WPd12Sn3 [P4/mmm, No. 123] by r2SCAN+D3(BJ)-ATM -> electronic DOS in a window of about ±0.4 eV centered on the Fermi energy 0.492 states/eV per atom
CoNi2Au3Sn6 [C2/m, No. 12], (100) surface plane, t_film = 12.7 Å by r²SCAN -> average nearest-neighbor distance 2.600 Å, film thickness (nucleus to nucleus) 11.76 Å, separation of the closest pair of atoms 2.519 Å
A15 V3Pd, vanadium-site Cd, on 1 of 24 sublattice sites by r2SCAN+rVV10 -> ΔE_sub 0.9 eV
Ta2WMoS8 [P3m1, No. 156], Ta-site vanadium (site 1 of 2), on 1 of 6 sublattice sites by HISS -> maximum local spin moment 1.834 μ_B
Ru9Ir7 [P3m1], Pd substituting for Ru (site 7 of 9), 11.1% Pd by v2-sregTM -> electronic DOS in a window of about ±0.4 eV centered on the Fermi energy 0.986 states/eV per atom
Cd2ZnWO6 [P21/c, No. 14] by PBEsol -> bulk modulus K 166 GPa
chalcopyrite CdGeP2, Cd-site Pt, on 1 of 10 sublattice sites by HSE06 -> unit-cell edge length a 5.765 Å, c lattice constant 10.64 Å, ⟨dNN⟩ (dopant site, 4-fold coordination) 2.350 Å, relative change in volume per atom -1.678 %
CaMgGa3 [I-4m2] by r2SCAN-L -> electronic DOS in a window of about ±0.2 eV centered on the Fermi energy 0.233 states/eV per atom
BaAu2GaSi [P4/nmm, No. 129] by PBEsol (remark: without LO-TO splitting) -> highest-frequency Γ mode without LO–TO splitting 288 cm-1
Ba4CaTe5 [R-3m], (11-20) surface, 9.6 Å film by PBEsol -> VBM depth below vacuum 4.1 eV
Si3C4 [Imm2, No. 44], C-site N (site 6 of 8), N doping level: 6.25% by PBEsol -> electronic DOS in a window of about ±0.4 eV centered on the Fermi energy 0.103 states/eV per atom
Sc2Se3 [P21/m, No. 11] by PBEsol -> bulk modulus K 43 GPa
Ta2Ti3C5 [Immm, No. 71] by r2SCAN+rVV10 -> electronic DOS in a window of about ±0.2 eV centered on the Fermi energy 0.268 states/eV per atom
Sr3CoC3N3 [P63/m, No. 176], (0001) surface plane, t_film = 5.3 Å by N12-SX -> computed E_gap 0.8 eV
PbSnTe2 [Amm2, No. 38] by r2SCAN+rVV10 -> computed E_gap 0.4 eV
Zr4SnS8 [R-3m, No. 166], neutral interstitial Zr, 26-site supercell, all Δμ = 0 relative to the elemental phases by optB88-vdW (remark: doubtful: it includes the strain energy of another functional's geometry) -> energy of formation -0.9 eV
La4PSeS2 [I-4m2] by SevenNet-l3i5 (machine-learned potential) -> shear sound speed (polycrystalline) 2.405 km/s, elastic-constant Debye temperature TD 267.6 K
HfTeSe4 [P2/m, No. 10], sheet, 2 monolayers by r2SCAN+D3(BJ) -> electron affinity 4.6 eV
Rh3NiGa2 [P4/mmm, No. 123] by r2SCAN+rVV10 -> computed E_gap 0.0 eV
LaZnC [C2/m, No. 12], Zn-site Cu, on 1 of 8 sublattice sites by r²SCAN -> unit-cell edge length a 7.710 Å, b lattice parameter 4.010 Å, c lattice constant 8.067 Å, ⟨dNN⟩ (dopant site, 3-fold coordination) 2.417 Å, relative change in volume per atom -1.001 %
W2VReS8 [Imm2, No. 44] by PBEsol -> computed width of the largest electronic gap close to EF 0.505 eV, computed gap between the highest occupied and lowest unoccupied levels 0.505 eV
RbK2Cl3 [Immm, No. 71], (010) surface plane, t_film = 9.5 Å by PET-OMAD-S (machine-learned potential) -> surface energy 0.1 J/m^2
YScAlN3 [P3m1, No. 156], neutral vacancy on the Sc sublattice (site 1 of 2), 48-atom simulation cell by HSE06 -> computed width of the largest electronic gap close to EF 0.401 eV, cell spin magnetic moment 3 μ_B, maximum local spin moment 0.364 μ_B
Hg3Zn2Se5 [Cm, No. 8], Hg-site Cd (site 2 of 3), on 1 of 9 sublattice sites by r²SCAN -> unit-cell edge length a 13.99 Å, b lattice parameter 4.198 Å, c lattice constant 10.34 Å, ⟨dNN⟩ (dopant site, 4-fold coordination) 2.645 Å, relative change in volume per atom -0.141 %
Ga3NAsSb [Imm2], (010) surface, 9.8 Å film by SevenNet-0 (machine-learned potential) -> surface energy 0.2 J/m^2
alpha-NiMoO4, Mo-site W (site 1 of 2), on 1 of 4 sublattice sites by HSE06 -> computed width of the largest electronic gap close to EF 4.252 eV, computed gap between the highest occupied and lowest unoccupied levels 4.252 eV, cell spin magnetic moment 8 μ_B, maximum local spin moment 1.747 μ_B; vs lab value: undoped NiMoO4 (C2/m): optical gap 2.81 eV (powder, UV-Vis diffuse reflectance)
BaAlGe [P-6m2, No. 187], neutral antisite Ge on the Al sublattice, 24-atom simulation cell by LDA -> electronic DOS in a window of about ±0.4 eV centered on the Fermi energy 0.509 states/eV per atom
Sr5CaO6 [C2/m], (010) surface, 5.4 Å film by HSE12 -> electron affinity 1.2 eV
YMnPt6 [P4/mmm, No. 123], Pt-site Fe (next to 8 Pt and 4 Y), on 1 of 24 sublattice sites by r²SCAN (remark: doubtful) -> cell spin magnetic moment 21.82 μ_B
Mg2Ni3In3 [P63/mcm, No. 193], In-site Si, on 1 of 12 sublattice sites by PET-OMat-S (machine-learned potential) -> ΔE_sub -0.4 eV
KLiCdO2 [C2/m] by PBEsol -> bulk modulus K 53 GPa
Zr3NiO [Cmcm, No. 63], Ni-site Si, on 1 of 6 sublattice sites by r²SCAN -> ΔE_sub -0.7 eV